Relaxed structures from a DFT study of Al(CH3)3 adsorbed on Al-terminated θ-CuAl2(001) precovered with 3.8 (Cp) per nm²

They can include metastable forms and reference structures, such as a clean host or a free molecule. Learned potentials proposed many of the starting structures, and made any amorphous part.

A slab (Al80C35Cu30H35), relaxed in rev-vdW-DF2 with the first 60 atoms held:
180
Lattice="13.5152 0 0 0 13.5152 0 0 0 27.5" pbc="T T F"
Al 2.275 0.068 6
Al 5.474 0.428 6
Al 13.447 2.275 6
Al 3.131 2.635 6
Al 7.681 2.771 6
Al 10.88 3.131 6
Al 5.338 4.978 6
Al 8.537 5.338 6
Al 13.087 5.474 6
Al 2.771 5.834 6
Al 10.744 7.681 6
Al 0.428 8.041 6
Al 4.978 8.177 6
Al 8.177 8.537 6
Al 2.635 10.384 6
Al 5.834 10.744 6
Al 10.384 10.88 6
Al 0.068 11.24 6
Al 8.041 13.087 6
Al 11.24 13.447 6
Cu 0 0 7.218
Cu 9.461 1.352 7.218
Cu 5.406 2.703 7.218
Cu 1.352 4.055 7.218
Cu 10.812 5.406 7.218
Cu 6.758 6.758 7.218
Cu 2.703 8.109 7.218
Cu 12.164 9.461 7.218
Cu 8.109 10.812 7.218
Cu 4.055 12.164 7.218
Al 3.987 0.924 8.435
Al 7.186 1.284 8.435
Al 11.736 1.419 8.435
Al 1.419 1.779 8.435
Al 9.393 3.627 8.435
Al 12.591 3.987 8.435
Al 3.627 4.122 8.435
Al 6.826 4.482 8.435
Al 1.284 6.33 8.435
Al 4.482 6.69 8.435
Al 9.033 6.826 8.435
Al 12.232 7.186 8.435
Al 6.69 9.033 8.435
Al 9.889 9.393 8.435
Al 0.924 9.529 8.435
Al 4.122 9.889 8.435
Al 12.096 11.736 8.435
Al 1.779 12.096 8.435
Al 6.33 12.232 8.435
Al 9.529 12.591 8.435
Cu 0 0 9.653
Cu 9.461 1.352 9.653
Cu 5.406 2.703 9.653
Cu 1.352 4.055 9.653
Cu 10.812 5.406 9.653
Cu 6.758 6.758 9.653
Cu 2.703 8.109 9.653
Cu 12.164 9.461 9.653
Cu 8.109 10.812 9.653
Cu 4.055 12.164 9.653
Al 5.476 0.405 10.795
Al 13.456 2.249 10.814
Al 3.076 2.546 10.829
Al 7.675 2.832 10.775
Al 10.908 3.108 10.794
Al 13.086 5.47 10.791
Al 10.701 7.689 10.819
Al 0.44 7.985 10.815
Al 8.17 8.567 10.812
Al 2.639 10.399 10.795
Al 0.081 11.228 10.79
Al 8.026 13.085 10.791
Al 5.354 4.98 10.881
Al 8.543 5.394 10.886
Al 2.747 5.813 10.926
Al 5.04 8.262 10.854
Al 10.401 10.855 10.906
Al 11.205 13.406 10.88
Al 2.218 0.026 10.965
Al 5.89 10.783 10.978
Cu 9.422 1.363 12.051
Cu 5.339 2.708 12.111
Cu 1.318 4.069 12.143
Cu 10.756 5.412 12.113
Cu 6.851 6.779 12.116
Cu 2.746 8.083 12.13
Cu 12.195 9.397 12.075
Cu 4.053 12.164 12.085
Cu 8.199 10.865 12.24
Cu 13.413 13.452 12.222
Al 7.057 1.247 13.013
Al 9.276 3.606 13.004
Al 12.494 3.926 13.004
Al 4.532 6.614 12.975
Al 12.317 7.084 13.021
Al 1.045 9.62 12.975
Al 4.027 0.861 13.186
Al 3.509 3.908 13.194
Al 6.793 4.451 13.229
Al 4.057 9.925 13.177
Al 11.549 1.383 13.279
Al 10.042 9.309 13.271
Al 0.797 1.949 13.412
Al 1.36 6.358 13.43
Al 7.317 8.822 13.417
Al 12.535 11.419 13.388
Al 1.825 12.154 13.401
Al 6.264 12.173 13.418
Al 9.013 12.936 13.439
Al 9.132 6.693 13.58
C 4.613 5.581 14.776
C 2.988 0.778 14.957
C 5.056 10.003 14.956
C 6.002 5.088 15.098
C 1.77 1.71 15.193
C 3.722 4.413 15.173
H 8.646 5.014 15.2
H 0.642 7.594 15.192
C 6.258 9.046 15.168
C 5.694 11.389 15.233
C 2.375 12.896 15.234
H 11.311 5.118 15.335
H 6.74 5.859 15.328
H 9.63 10.737 15.327
C 10.93 0.769 15.436
H 4.326 6.464 15.395
C 10.63 10.306 15.386
C 11.904 11.049 15.387
H 2.015 2.73 15.509
H 2.7 4.649 15.487
C 1.329 6.788 15.501
H 5.973 8.028 15.476
C 9.682 13.497 15.467
H 11.935 0.358 15.554
C 9.198 5.898 15.573
H 3.092 12.147 15.599
H 4.992 12.143 15.623
H 3.753 0.989 15.738
C 10.603 2.089 15.801
H 4.305 9.793 15.753
H 11.929 12.068 15.781
C 8.653 0.915 15.861
H 11.31 2.909 15.917
H 13.371 5.101 15.919
C 10.88 9.016 15.857
C 12.879 10.105 15.913
H 9.685 12.495 15.901
H 7.609 0.654 16.031
C 9.209 2.185 16.013
C 4.526 3.576 16.045
C 5.836 3.969 16.013
C 10.581 5.603 15.981
H 10.127 8.248 16.017
C 0.918 0.966 16.147
C 7.141 9.773 16.113
H 0.414 10.331 16.093
C 6.828 11.092 16.137
H 3.017 8.152 16.156
C 12.264 8.89 16.16
C 1.259 13.169 16.169
H 8.689 3.094 16.305
C 0.719 5.678 16.25
C 2.415 7.266 16.36
H 4.132 2.749 16.634
H 6.646 3.493 16.565
H 12.728 7.997 16.569
H 7.969 9.304 16.648
H 0.108 1.426 16.718
H 7.356 11.85 16.72
C 8.6 6.526 16.762
H 0.774 12.406 16.78
H 7.563 6.842 16.862
C 10.783 6.045 17.264
C 1.444 5.472 17.4
C 2.484 6.469 17.478
C 9.552 6.616 17.749
H 11.72 5.996 17.819
H 1.274 4.681 18.131
H 3.204 6.562 18.291
H 9.408 7.056 18.735
